Formula; Space group; System; Theory; Remark; Density of states within about 0.2 eV of the Fermi level [states/eV per atom]
MnGeO3; R3; on the lattice of MnSnO3; DFT-PBEsol; doubtful; 0.218